We ran HSE on the Si_{Ga}-O_{i} complex in ZnGaInO4 in P2/m, monoclinic (Ga and Zn ordered in rows, charge 0, spin 1/2, about C1 symmetry, nucleus: Ga with 5 O at 1.83 to 2.16 Å, 3.46 Å from the atom with the most spin) (remark: this charge is never the stable one; the isotropic part lacks core polarization) and found that its Fermi contact term for ⁶⁹Ga is -45.2 MHz and its Ga-69 dipolar hyperfine constant A_dip (A∥ = A_iso + 2A_dip) is 2.88 MHz.
We ran r²SCAN on HSE06 geometries on the Cu_{Ga} defect in beta-Ga2O3 (charge -1, spin 1/2, on the Ga site with 6 O at a mean 2.00 Å, about C1 symmetry, nucleus: Ga with 4 O at 1.82 to 1.88 Å, 3.32 Å from the atom with the most spin, mean of 2 alike) (remark: the isotropic part lacks core polarization; in a test radical the isotropic part was over 25% off the all-electron value) and found that its Fermi contact term for ⁶⁹Ga is 16.0 MHz and its Ga-69 dipolar hyperfine constant A_dip (A∥ = A_iso + 2A_dip) is 1.98 MHz.
When the Cr_{Ga} defect in wurtzite GaN (charge 0, spin 3/2, about C1 symmetry, nucleus: Ga with 4 N at 1.92 to 1.95 Å, 3.23 Å from the atom with the most spin) is calculated with r²SCAN on HSE06 geometries (remark: the isotropic part lacks core polarization; in a test radical the isotropic part was over 25% off the all-electron value), the Fermi contact term for ⁶⁹Ga is 32.2 MHz and the Ga-69 dipolar hyperfine constant A_dip (A∥ = A_iso + 2A_dip) is 1.35 MHz.
We ran HSE on the V_{Ga} defect in zincblende GaAs in F-43m, cubic (charge -2, spin 1/2, about C3v symmetry, nucleus: Ga with 4 As at 2.45 to 2.46 Å, 4.73 Å from the atom with the most spin, mean of 3 alike) (remark: sensitive to the k-mesh; the isotropic part lacks core polarization) and found that its Fermi contact term for ⁶⁹Ga is -11.5 MHz and its Ga-69 dipolar hyperfine constant A_dip (A∥ = A_iso + 2A_dip) is -0.23 MHz.